| Formula | Space group | System | Functional | Result |
|---|---|---|---|---|
| TaSe₂ | P6̄m2, No. 187 | Y incorporated on the Ta sublattice (Y_Ta) (site 3 of 3), 6.25% Y substitution | r²SCAN+D3(BJ) | lattice constant a 3.481 Å; lattice constant c 25.70 Å; mean distance from the doped site to its 6 nearest neighbours 2.739 Å; change in volume per atom 1.913 % |
| MgAuCuO₄ | Imma, No. 74 | Ca incorporated on the Mg sublattice (Ca_Mg), 1/4 substitution | r2SCAN | lattice constant a 5.469 Å; lattice constant b 5.849 Å; lattice constant c 12.10 Å; mean distance from the doped site to its 4 nearest neighbours 2.205 Å; change in volume per atom 3.743 % |
| Cu₂Al₃ | P3̄m1, No. 164 | Ge incorporated on the Al sublattice (Ge_Al) (6-fold site), 1/18 substitution | r2SCAN | lattice constant a 4.111 Å; lattice constant c 5.007 Å; mean distance from the doped site to its 6 nearest neighbours 2.528 Å; change in volume per atom 0.827 % |
| TaFe₂Ni₉ | P4/mmm, No. 123 | - | r2SCAN | lattice constant a 3.562 Å; lattice constant c 10.64 Å |